First-principles data

Formula  Space group  Case  Method  Remark  Result
α-In2Se3-type monolayer of In2Se2Te (Se-In-Se-In-Te from the bottom)  -  the polar form is the one with its fourfold metal below, uniform polarization reversal at fixed lattice  PBEsol  not checked against measurements; rough, as the gap is nearly or fully closed; the gap closes away from the polar form, so it's sensitive to the k-mesh  switching barrier (from the polar form) 71.83 meV per 5-atom cell; switching barrier (back from the reversed form) 68.69 meV per 5-atom cell
amorphous In-Ga-Zn-O (In:Ga:Zn = 5:1:3)  -  O atom (neighbours Zn at 1.93 Å (which has 4 O), Zn at 1.98 Å (4 O), Zn at 2.00 Å (4 O), In at 2.35 Å (5 O); 3.05 Å from the defect) at an O vacancy holding one H (charge +1; as H on metal; the missing O was bonded to 3 In and 1 Zn; nearest metals Zn at 1.9 Å, In at 2.1 Å, In at 2.2 Å, In at 2.8 Å and Zn at 3.0 Å)  r²SCAN  such values missed their lab check; a learned potential made the glass  quadrupole coupling C_Q of ¹⁷O 5.45 MHz; field-gradient asymmetry η 0.46
adsorbate-free ZrN(100)  -  ordered monolayer of the phosphonic acid C8H19O3P (R-PO(OH)2 → RPO3H* + ½ H2, R = octyl), 4.77 molecules per nm², 1 per cell  optB88-vdW on rev-vdW-DF2 geometries  not checked against measurements; noisy by about 0.05 eV  work function of the uncoated surface 2.71 eV
amorphous In-Ga-Zn-O (In:Ga:Zn = 2:1:2)  -  O atom (bonded to 2 In, 1 Ga and 1 Zn; 3.81 Å from the defect) at interstitial H (charge +1; as a hydroxyl; nearest metals Ga at 2.4 Å, Zn at 2.4 Å, Ga at 2.9 Å, Zn at 3.0 Å and In at 3.3 Å)  LAK on r2SCAN geometries  such values missed their lab check; a learned potential made the glass  quadrupole coupling C_Q of ¹⁷O 2.74 MHz
amorphous Ga-Zn oxide (Ga:Zn = 1:1)  -  11 non-hydroxyl O atoms (those within 4 Å of the defect) at interstitial H (charge +1; as a hydroxyl; nearest metals Ga at 2.4 Å, Zn at 2.6 Å, Zn at 2.6 Å, Ga at 2.6 Å and Zn at 2.7 Å)  r²SCAN  not checked against measurements; a learned potential made the glass; without the cell's charged background, about 0.2 eV higher per unit of positive charge  mean initial-state O 1s binding-energy shift (relative to the same atoms without the defect) 0.16 eV
clean m-ZrO2(001)  -  surface Zr atom (bonded to 6 O; 0.9 Å below the adsorbate-free surface's top heavy atom) beside reacted acetylacetone (enol) (split into C5H7O2 (on Zr) and H (on O)), coverage 0.93 per nm²  HSE06 ΔSCF on r2SCAN+rVV10 geometries  its lab check passed, but had no case like this; the surface is metastable, as it has a lower form; other products may be lower; less sure for a transition metal in a compound  core-level Zr 3d5/2 binding-energy shift (relative to the substrate's own line) -0.07 eV
alpha-Al2O3  R-3c  N_O-Zn_Al associate, in its lowest form at each charge  HSE06  the supercell may bias an open shell's anisotropy; not checked against measurements  change in formation energy at a hydrostatic volume change of -1.5% (charge -1, Fermi level at the valence band top) 191 meV; change in formation energy at a hydrostatic volume change of +1.5% (charge -1, Fermi level at the valence band top) -188 meV; change in formation energy at -2% biaxial strain in the (001) plane (charge -1, Fermi level at the valence band top) 378 meV; change in formation energy at +2% biaxial strain in the (001) plane (charge -1, Fermi level at the valence band top) -603 meV; change in formation energy at -1% strain under uniaxial stress along [100] in the most favourable orientation (charge -1, Fermi level at the valence band top) 63 meV; change in formation energy at +1% strain under uniaxial stress along [100] in the most favourable orientation (charge -1, Fermi level at the valence band top) -110 meV
C  Fd-3m  Al_C-O_C associate, charge -2, spin 1/2, about C1 symmetry, nucleus: C with 3 C at 1.47 to 1.54 Å and 1 Al at 2.21 Å, 2.92 Å from the atom with the most spin  r2SCAN on HSE06 geometries  -  net spin on the atom (in its Voronoi cell) 0.040 electrons
adsorbate-free 4H-SiC(11-20) surface  -  Cl atom (bonded to Si of the surface) of reacted SiH2Cl2 (split into ClH2Si (on C and Si) and Cl (on Si)), coverage 0.93 per nm²  PBEsol ΔSCF on r2SCAN+rVV10 geometries  its lab check passed, but had no case like this; other products may be lower  core-level Cl 2p3/2 binding energy (from the vacuum level of the adsorbate-free surface, calibrated to one measured line) 204.28 eV
indium zinc oxide (amorphous, 1 In per 2 Zn)  -  H atom (of a hydroxyl; nearest O at 0.970 and 2.24 Å; its O has In at 2.17 Å (which has 5 O), In at 2.33 Å (6 O), In at 2.34 Å (5 O)) at interstitial H (charge +1; as a hydroxyl; nearest metals In at 2.5 Å, In at 2.5 Å, In at 2.6 Å, In at 2.7 Å and In at 3.5 Å)  r²SCAN  such values missed their lab check, which had only other elements; a learned potential made the glass; includes a lasting rearrangement of the glass  quadrupole coupling C_Q of ²H 0.286 MHz; field-gradient asymmetry η 0.01
bare (0001) surface of hexagonal La2O3  -  reaction La* + 3 HCl(g) + CO(g) → La vacancy holding 3 H + LaCl3(CO)(g) at a top La atom (originally bonded to 6 O), 1.20 nm² cell  ωB97M-V//r2SCAN+rVV10  not checked against measurements  overall reaction energy per atom removed -1.38 eV
Sn-O bond breaking by H2O in the water-solvated Sn(OH)-OSnOH cluster model of SnO  -  3 further explicit waters, in pure water, hydrolysis  r2SCAN-D4/SMD//B3LYP-D4  this method missed its lab check; rough, as its top isn't a saddle; the metal has fewer neighbors than in many solids, so may react far more easily than its film; the metal may hold too few waters; ωB97M-V's barriers on metals are below measured ones; forms with a further bridge, which can be much lower, were left out  Gibbs energy barrier at 25 °C (largest rise from the reactants or any minimum reached first) 24.0 kJ/mol; log10 of the Eyring rate per bond in s⁻¹ (25 °C, in pure water) 8.6